Calculated properties

| Formula | Space group | Case | Method | Remark | Result |
|---|---|---|---|---|---|
| monoclinic ZrO₂ | P2₁/c, monoclinic | vacancy on the O sublattice, O site with CN = 4, charge q = 0, n_def = 1×10²⁰ cm⁻³ | PBEsol (partly with r²SCAN force constants) + T-matrix and Boltzmann transport | the same calculation in r2SCAN missed its lab check; the host's anharmonic force constants fit less well than usual; a lower structure may have been missed; this charge state may not be the stable one | defect contribution to the mean phonon scattering rate at 1.5 THz 0.64 ns⁻¹; defect contribution to the mean phonon scattering rate at 2 THz 2.0 ns⁻¹; defect contribution to the mean phonon scattering rate at 3 THz 12 ns⁻¹; defect contribution to the mean phonon scattering rate at 4 THz 25 ns⁻¹; defect contribution to the mean phonon scattering rate at 6 THz 29 ns⁻¹; defect contribution to the mean phonon scattering rate at 8 THz 28 ns⁻¹ |
| α-quartz GeO2 | P3121 | Pd on Ge's site | DD-RSH-CAM | - | d_NN(Pd–O) at q = -1 1.91 Å; distance of the Pd atom from the lattice site, charge -1 0.44 Å; d_NN(Pd–O) at q = -2 1.99 Å; distance of the Pd atom from the lattice site, charge -2 0.05 Å; d_NN(Pd–O) at q = -4 2.00 Å; distance of the Pd atom from the lattice site, charge -4 1.22 Å |
| interstitial H in amorphous In2O3 (in cells of 150 atoms) | - | number of atoms: 150, sample index: 6 | r²SCAN | a learned potential made the glass; the activation energy is too high, to judge by measurements on In-Ga-Zn oxides | long-range migration barrier from the lowest-energy site, charge state +1 1.48 eV |
| amorphous indium-gallium oxide (1:2 In:Ga) | - | O atom (neighbours Ga at 1.87 Å (which has 4 O), Ga at 1.89 Å (4 O), Ga at 1.93 Å (4 O); 1.67 Å from the defect) at an O vacancy (charge +2; the missing O was bonded to 1 In and 2 Ga; nearest metals Ga at 2.0 Å, Ga at 2.1 Å, In at 2.2 Å, Ga at 3.3 Å and Ga at 3.5 Å) | r²SCAN | such values missed their lab check; a learned potential made the glass | ¹⁷O C_Q 5.96 MHz; electric field gradient asymmetry parameter 0.36 |
| amorphous indium-zinc oxide (1:3 In:Zn) | - | O atom (of a hydroxyl; neighbours Zn at 2.00 Å (which has 4 O), Zn at 2.08 Å (4 O), Zn at 2.10 Å (4 O); H at 0.972 Å; 0.97 Å from the defect) at interstitial H (charge -1; as a hydroxyl; nearest metals In at 2.5 Å, Zn at 2.5 Å, Zn at 2.6 Å, Zn at 2.6 Å and Zn at 2.7 Å) | HSE06 on r²SCAN geometries | such values missed their lab check; a learned potential made the glass; it may ionize in a larger cell; metals trap two of the electrons, and in HSE06 such forms are almost never as stable as charge +1; includes a lasting rearrangement of the glass | ¹⁷O C_Q -5.92 MHz; electric field gradient asymmetry parameter 0.33 |
| non-crystalline SnO₂ | - | one N2 molecule, lowest-energy interstitial site of one cell, centre 2.24 Å from the nearest pristine host atom, shortest contact with the host N···O 2.39 Å | PBE0-D3(BJ) on r²SCAN+rVV10 geometries | not checked against measurements; a learned potential made the glass; for the intact gas, which may also react with the glass | insertion energy (from the gas phase, negative when bound) 1.05 eV |
| 4H-SiC | - | F interstitial adjacent to Be at the Si position, global-minimum configuration found for each charge state | HSE | the pair may not be bound; its two charges lie on unlike sites or axes; not checked against measurements | thermodynamic transition level ε(-1/-3) relative to the valence band maximum at a hydrostatic volumetric strain of -1.5% 2.812 eV; thermodynamic transition level ε(-1/-3) relative to the valence band maximum at a hydrostatic volumetric strain of +1.5% 2.789 eV; Fermi level above E_V at which the stable charge state changes between -1 and -3, with -2% biaxial strain in the (001) plane 2.950 eV; Fermi level above E_V at which the stable charge state changes between -1 and -3, with +2% biaxial strain in the (001) plane 2.487 eV; defect level E(-1/-3) − E_v in the most stable orientation, uniaxially stressed along [100] to -1% strain 2.782 eV |
| Langmuir–Hinshelwood step Al(CH₃CH(CH₂)CH₃)2* + NiCl₂* → Al(CH₃CH(CH₂)CH₃)2Cl* + NiCl* on the Al-terminated NiAl(100) slab | - | - | r²SCAN+rVV10//rev-vdW-DF2 | this method puts whole depositions too far uphill | ΔE_rxn (species adsorbed separately) 0.19 eV |
| YSi | Cmcm, orthorhombic | randomly distributed substitutional Y on Si sites, 12% of Si sites, equivalent to 6.2 per 100 total lattice sites, no thermal vibrations, isotropic average | r²SCAN + Kubo-Greenwood on PBEsol geometries | - | electrical resistivity in the T → 0 limit 184 μΩ-cm; ratio of residual resistivity ρ_0 to defect content 29 μΩ cm per % of sites |
| Ni(CH3CH(CH2)CH3)(tmeda)Cl adsorbed on Al-terminated Ni2Al3(10-11) | - | tmeda: tetramethylethylenediamine | rev-vdW-DF2 | this method missed its lab check; some starts fell apart, so it may be short-lived | ΔE_f (vs. Ni(s), CH₄(g), NH₃(g), HCl(g), H₂(g)) 6.82 eV |
| uncoated AlN(10-10) substrate | - | ordered monolayer of the amine C4H11N (R-NH2 → RNH2*, R = butyl) | optB88-vdW on rev-vdW-DF2 geometries | this kind of calculation missed its lab check; at one density or more, protons moved, so the layer isn't quite the equation's product | surface coverage that minimizes the energy per molecule (out of 2.59, 3.24 and 4.32) 2.59 molecules/nm² |
| surface step SiCl₃N(C(CH₃)(NCH(CH₃)₂))(CH(CH₃)₂)* → SiCl₃* + iPr-amd* on Ni/Si-terminated NiSi (010) (cell setting b < a < c) | - | iPr-amd: N,N'-diisopropylacetamidinate | harmonic transition-state theory on r²SCAN+rVV10//rev-vdW-DF2 | the same calculation in rev-vdW-DF2 missed its lab check on barriers; the path may rise further; only an estimate, as no saddle converged | log10 of the backward rate constant in site⁻¹ s⁻¹ at 300 °C and unit coverages -11.4; log10 γ at 300 °C, γ = reaction probability per gas-surface collision -2.3 |
| amorphous mixed oxide of indium, gallium and zinc in the atomic proportions 1:2:1 | - | Zn atom (bonded to 3 O at 1.84 to 1.96 Å), undefected host, quenched structure no. 8 | LAK on r²SCAN geometries | such values missed their lab check; a learned potential made the glass | ⁶⁷Zn C_Q 54.7 MHz |
| Mg-for-Ru substitution at the CSL interface of RuAl(110) and TiN(111) (Ti-terminated) | - | substituting for Ru 3.3 Å from the interface plane, one solute atom per 1.64 nm², matched at 13:21 surface cells, rotated by 11.3°, TiN strained by 1.7% and -1.2% | r²SCAN | not checked against measurements; an idealized interface, with no sites tried inside the TiN | ΔE_seg from a substitutional site in bulk RuAl (negative = attractive) 0.02 eV |
| solid Y(C9H15O2)3(bipy) (C9H15O2 has SMILES CC(C)C(=O)C=C([O-])C(C)C) | - | molecular crystal, space group P-1, 4 formula units per primitive cell, hypothetical packing copied from the Er analogue | r²SCAN+rVV10//rev-vdW-DF2 | the same calculation in rev-vdW-DF2 missed its lab check on differences between like compounds | ΔE_sub (static, no vibrations) 200.6 kJ/mol; sublimation enthalpy at 298 K from the static energy with a −2RT correction 195.6 kJ/mol |
| an N dangling bond (backed by two Si) near the interface of Si3N4 on Si(001) | - | 1.6 Å into the amorphous Si3N4 from interface 1, total charge 0, reaction: N-H → bare N + H in a nearby bond | HISS | one path at one site in one model; the bonds that change differ from those named; the products have a lower arrangement; not checked against measurements | reverse energy barrier 0.71 eV; energy difference between final and initial states, E_f − E_i 1.89 eV |
| Nb | Im-3m | Rh on Nb's site at the 1/2⟨111⟩ edge dislocation, Burgers vector 1/2⟨111⟩, line along ⟨112⟩, glide plane (110), one defect per 8.0 Å of line | GGA-PBEsol | - | nearest-neighbor distance of Rh in the bulk 2.80 Å; net charge on the rhodium atom from Löwdin population analysis, in the bulk 0.20 e |
| gaseous ZnEt(OH) | - | name: ethyl(hydroxo)zinc | binary-encounter-Bethe (BEB) theory on G0W0 levels//ωB97X-D3(BJ) | not checked against measurements | peak position of the electron-impact ionization cross section 86 eV |
| wurtzite ZnO | - | vanadium at the Zn position, charge +1, spin 1, about C3v symmetry, nucleus: O with 1 V at 1.92 Å and 3 Zn at 2.02 Å, 1.92 Å from the atom with the most spin | r²SCAN on HSE06 geometries | in a test radical the isotropic part was over 25% off the all-electron value | Fermi contact hyperfine coupling a_iso of ¹⁷O -0.34 MHz; electron–nuclear dipolar coupling constant T for ¹⁷O (A∥ = A_iso + 2T) 2.03 MHz |
| clean (100) surface of TiN | - | reaction MgCp2 → Mg(C5H5)* + C5H5* (dissociative adsorption), 1.16 nm² surface cell | rev-vdW-DF2//r²SCAN+rVV10 | r2SCAN+rVV10 missed its lab check on barriers; a higher saddle may lie on the way; a lower path may exist; a structure isn't fully relaxed; the saddle covers only a later part of the step; the saddle may be that of another motion | reaction barrier referenced to the starting point of the path 0.49 eV; transition state energy with respect to the isolated reactants -0.38 eV; energetic span of the reaction path (largest rise from any state to a later one) 0.49 eV |
| α-cristobalite SiO2(101) with 4.9 single silanols per nm² | - | band of the antisymmetric C-H stretch of CH3 bonded to Si (6 modes per cell) at the reacting site before the step O-SiMe3* + HfCl4 → O-HfCl3* + SiMe3Cl (earlier: SiMe3(NMe2) binds at O-H and loses NMe2 as HNMe2), 1.6 nm² cell | rev-vdW-DF2 | such values missed their lab check in r2SCAN+rVV10 | intensity-weighted centroid of the harmonic frequencies 3010 cm⁻¹ |
| (0001) surface of β-Si₃N₄ bearing 6.0 NH₂ and 6.0 NH per square nanometer | - | band of the bend of NH bonded to two Si (the lower in wavenumber of 2 such; 3 modes per cell) at the reacting site before the step N-H* + HfI4 → N-HfI3* + HI, cell area 1.5 nm² | r²SCAN+rVV10 | such values missed their lab check in r2SCAN+rVV10 | lowest harmonic normal-mode frequency within the band 775 cm⁻¹; highest harmonic frequency in the band 786 cm⁻¹ |
| Si₀.₅Ge₀.₅(100)(2×1) with two H per dimer (one on each atom) | - | etch step (*Ge)SiH3 + *Ge-H → *Ge + *Ge + SiH4(g) (SiH4 leaving, with a neighbour's H; once the site has reacted with 2 H2), Si site, reactant r(Si-H) = 1.48, 1.48, 1.49 Å and r(Si-Ge) = 2.39 Å, rupture of the 2.39 Å bond, A_cell = 1.22 nm² | r²SCAN+rVV10 | one random arrangement of the alloy | ΔE_ZPE‡ -0.06 eV |
| zinc-blende ZnS(110), with one H2S for each top Zn, a third of them split into SH and H | - | band of the less bonded S-H stretch of hydrogen-bonded SH2 bonded to Zn (one mode per cell) at the reacting site before the step S-H* + HfCl4 → S-HfCl3* + HCl, 1.2 nm² cell | r²SCAN+rVV10 | - | average bond length for the stretching mode 1.363 Å; longitudinal Cartesian force constant between the bonded atoms 21.0 eV/Å²; H-bond length d(H···S) 2.53 Å |